Calculated properties

| Formula | Symmetry | Functional | Density ρ [g cm⁻³] | Decomposition energy (negative if stable) [meV per atom] | Cohesion energy [eV atom⁻¹] |
|---|---|---|---|---|---|
| F3 Na1 Ni1 | Pm$\bar{3}$m | r²SCAN+rVV10 | 3.85 | 72 | 4.27 |